DFT results

Co1 Mn1 Se2 [P-4m2] by DFT-LDA (remark: doubtful) => D(E) averaged from about 0.2 eV below to about 0.2 eV above EF 1.034 states/eV per atom, mean Fermi velocity ⟨vF⟩ 1.497 10⁵ m/s, spin polarisation of the electronic states near the Fermi level -38.15 %, maximum atom-resolved spin moment 2.051 μ_B
Al1 Zn1(110) surface [P4/mmm], 7.9 Å slab by DFT (PBEsol) (remark: doubtful) => D(E) averaged from about 0.2 eV below to about 0.2 eV above EF 0.325 states/eV per atom
Mo8 V3(100) surface [C2/m], 14.1 Å slab by BEEF-vdW => D(E) averaged from about 0.2 eV below to about 0.2 eV above EF 0.792 states/eV per atom
Y3Rh2In [P4/mmm], (110) surface, 9.5 Å film by vdW-DF2 (remark: doubtful) => D(E) averaged from about 0.2 eV below to about 0.2 eV above EF 0.777 states/eV per atom
Co1 Si1 Zr1(010) surface [Pnma], 5.7 Å slab by r2SCAN+rVV10 => D(E) averaged from about 0.2 eV below to about 0.2 eV above EF 0.673 states/eV per atom
B1 Pd1 Pt2(100) surface [Cmcm], 8.4 Å slab by hybrid DFT (HSE06) => D(E) averaged from about 0.2 eV below to about 0.2 eV above EF 0.397 states/eV per atom
C5 Hf3 Ti2(010) surface [Immm], 9.0 Å slab by DFT (r2SCAN) => D(E) averaged from about 0.2 eV below to about 0.2 eV above EF 0.157 states/eV per atom
C1 Ge9 [R3m] by DFT (PBEsol) => D(E) averaged from about 0.2 eV below to about 0.2 eV above EF 0.080 states/eV per atom
Al5 Ta1 Ti4(110) surface [P2/m], 10.3 Å slab by v2-sregTM => D(E) averaged from about 0.2 eV below to about 0.2 eV above EF 0.913 states/eV per atom
CaRhSn2, (001) film, about 15 Å thick, with In for the outermost Sn by DFT (PBEsol) (remark: doubtful) => D(E) averaged from about 0.2 eV below to about 0.2 eV above EF 0.510 states/eV per atom
Ta3W2Mo [P2/m], (100) surface, 11.2 Å film by optB88-vdW => D(E) averaged from about 0.2 eV below to about 0.2 eV above EF 0.927 states/eV per atom
Al6 Cu1 Ni2 Rh3(001) surface [C2/m], 12.4 Å slab by DFT (r2SCAN) => D(E) averaged from about 0.2 eV below to about 0.2 eV above EF 0.446 states/eV per atom
Cu3 Sr1(11-20) surface [R-3m], 4.2 Å slab by hybrid DFT (HSE06) => D(E) averaged from about 0.2 eV below to about 0.2 eV above EF 0.275 states/eV per atom
In8 Sr1(100) surface [I4/mmm], 9.8 Å slab by DFT-LDA (remark: doubtful: the cells may differ in a second way, such as a distortion that only some of them made, so their differences needn't come from the stated change) => D(E) averaged from about 0.2 eV below to about 0.2 eV above EF 0.468 states/eV per atom
PtNi2Ga [I-4m2], (100) surface, 7.5 Å film by HISS => D(E) averaged from about 0.2 eV below to about 0.2 eV above EF 0.504 states/eV per atom
In1 Mg1 Pt1 [I4mm] by WC => D(E) averaged from about 0.2 eV below to about 0.2 eV above EF 0.299 states/eV per atom, mean Fermi velocity ⟨vF⟩ 8.677 10⁵ m/s
Cu5 Sc6 Zn1(010) surface [Cmmm], 20.5 Å slab by WC => D(E) averaged from about 0.2 eV below to about 0.2 eV above EF 0.758 states/eV per atom
Al4 Si1(001) surface [I4/m], 14.1 Å slab by DFT (PBEsol) => D(E) averaged from about 0.2 eV below to about 0.2 eV above EF 0.427 states/eV per atom
Hf2Zn2Ga [Cmmm], (110) surface, 4.0 Å film by DFT (r2SCAN) => D(E) averaged from about 0.2 eV below to about 0.2 eV above EF 0.736 states/eV per atom
Cu1 Ga2 Pd3 [P4/mmm] by r2SCAN+SOC (remark: doubtful) => D(E) averaged from about 0.2 eV below to about 0.2 eV above EF 0.386 states/eV per atom
Ag1 Cu1 Sb1 [I4/mmm] by DFT (r2SCAN) => D(E) averaged from about 0.2 eV below to about 0.2 eV above EF 0.349 states/eV per atom
C3 Ta2 W1(110) surface [I4/mmm], 8.8 Å slab by DFT (PBEsol) => D(E) averaged from about 0.2 eV below to about 0.2 eV above EF 0.451 states/eV per atom
Au5 Ta1(10-10) surface [P-62m], 17.1 Å slab by DFT (PBEsol) => D(E) averaged from about 0.2 eV below to about 0.2 eV above EF 0.520 states/eV per atom
Zr2InN [Cmcm], (001) surface, 9.2 Å film by r2SCAN+SOC => D(E) averaged from about 0.2 eV below to about 0.2 eV above EF 0.530 states/eV per atom